Na2Ag2CdBr6 (space group C2/m, monoclinic); r2SCAN+rVV10 shifted to the HSE06 gap; n_∞ 1.96; high-frequency dielectric constant 3.84; index of refraction at 589 nm 2.02; static electronic birefringence 0.019; birefringence Δn at 589 nm 0.030; ν_d 22